First-principles data

Crystal  Symmetry  Method  Calculated band gap [eV]  experiment
La2CuRhO6  P21/m, No. 11  HSE06  0.61  -
Cs2SbAs2  Fmmm  r2SCAN+rVV10  0.48  -
Ni2PdF6  P-31m, No. 162  HSE06  3.75  -
BaBiCuTe3  P21/m, No. 11  HSE06  1.22  -
Fe2C  Pbcn  r2SCAN  0.00  -
Na4P2O7  P212121, No. 19  HSE06  6.34  -
La2Ni4IrSb3  P-4m2  HSE06  0.00  -
ordered Cd0.5Zn0.5NiF4  Cmmm, No. 65  HSE06  5.39  -
Zn4O(PO4)2  P21, No. 4  r2SCAN  3.39  -
Sr4MnSnO8  P4/mmm, No. 123  r2SCAN+U  0.82  -
Mn5S8  C2/m, No. 12  r2SCAN  0.00  -
CsK2Na3Cl6  C2/m, No. 12  HSE06  6.24  -
NaSrAlF6  Pna21, No. 33  HSE06  9.56  -
KCe3S6  P21/m  HSE06  0.64  -
C6H13FO5  P21  HSE06  7.21  -
Cs2TeO4  Pnma, No. 62  HSE06  4.92  -
MgH2Cl2  C2/m, No. 12  HSE06  7.64  -
Na3LuBr6  P-31c, No. 163  HSE06  5.83  -
NiPd2Sb6  P-31m  r2SCAN  0.00  -
Cu2Cr3HfS8  Pmna, No. 53  HSE06  0.00  -
AgCd2IO6  R3, No. 146  r2SCAN  0.35  -
Ga3O3N  Pm, No. 6  HSE06  2.56  -
C10H17NO6  P21, No. 4  r2SCAN+rVV10  5.06  -
NiMnFeTe3  P21/m, No. 11  HSE06  0.00  -
TlAgPuCl5  C2/c, No. 15  HSE06  3.49  -
C6H10Br4FeN2  P21/m, No. 11  HSE06  0.89  -
Rb2Pa(IO3)6  R-3, No. 148  HSE06  1.88  -
NaLi2PuCl8  P-1, No. 2  r2SCAN+rVV10  0.44  -
SbAs3  R3m, No. 160  r2SCAN+rVV10  0.00  -
BiAsSe3  R3m  GW (G0W0 from r2SCAN)  0.71  -
NbMnIrAl  F-43m  HSE06  0.67  -
chalcopyrite CuAlSe2  -  HSE06  2.28  band gap 2.71 eV (chalcopyrite)